First-principles data

* reaction Ni(EtCp)2(g) + 28 H2O(g) → Ni(s) + 14 CO2(g) + 37 H2(g): ωB97M(2) with measured sublimation enthalpies (remark: the same calculation in ωB97M-V missed its lab check) ΔH_r at 298 K 11.49 eV